Computed values

Within rev-vdW-DF2, SiI2N(C(CH3)(NCH3))(CH3) adsorbed on Si-terminated IrSi(011) (axes b < a < c) (remark: some starts fell apart, so it may be short-lived) is found to have a Bader net charge Q_ads of 0.13 e, a work-function difference between the surface with and without the adsorbate, one adsorbate per 1.57 nm² of -1.05 eV and a harmonic ν_max of the adsorbate of 3073 cm⁻¹.
Within rev-vdW-DF2, SiH on Si-precovered Mo(110) (14.3 Si/nm²) (simulation cell of 1.12 nm² in the surface plane) (remark: the surface itself rearranges) is found to have a Bader net charge Q_ads of -0.12 e, an adsorption-induced work function change of -0.07 eV and a harmonic ν_max of the adsorbate of 2087 cm⁻¹.
HCOOH adsorbed on θ-TaN(0001), with a full layer of NH in the places of the next N (coverage 1.12 per nm², intact) was studied in r2SCAN+rVV10 (remark: an idealized termination), where its sum of the net atomic Bader charges over the adsorbate equals -0.05 e and its work function change upon adsorption equals 0.24 eV.
Ti(NH)F₃ adsorbed on the N/Ti termination of TiN(100) was studied in rev-vdW-DF2, where its Bader net charge Q_ads equals -1.14 e, its work-function difference between the surface with and without the adsorbate, one adsorbate per 1.07 nm² equals 0.66 eV and its harmonic ν_max of the adsorbate equals 3425 cm⁻¹.
CN on Rh(111) with 5.0 preadsorbed CH₃C per nm² (simulation cell of 1.01 nm² in the surface plane) was studied in rev-vdW-DF2, where its Bader net charge Q_ads equals -0.58 e, its adsorption-induced work function change equals 0.50 eV and its harmonic ν_max of the adsorbate equals 1876 cm⁻¹.
Within r2SCAN+rVV10, RuCp2 adsorbed on Si(100)-(2×1), with one NH2 and one H on each dimer, and every NH2 on the same side of the row (intact molecule, surface coverage 0.85 nm^-2) is found to have a sum of the net atomic Bader charges over the adsorbate of 0.03 e and an adsorption-induced vacuum level shift of -0.50 eV.
Within r2SCAN+rVV10, SnI₄ adsorbate on a hydroxylated α-Al₂O₃(0001) surface with a bridging OH coverage of 15.3 per nm² (intact molecule, surface coverage 0.73 nm^-2) is found to have a sum of the net atomic Bader charges over the adsorbate of 0.06 e and an adsorption-induced vacuum level shift of 0.00 eV.
Within r2SCAN+rVV10, hexafluoroacetylacetone (enol) adsorbed on hydroxylated monoclinic ZrO2(-111), with 4.5 bridging OH per nm² (intact molecule, surface coverage 0.75 nm^-2) (remark: at best metastable, as a reacted form is lower in r2SCAN+rVV10; a bond of the surface opens) is found to have a sum of the net atomic Bader charges over the adsorbate of -0.28 e and an adsorption-induced vacuum level shift of 0.49 eV.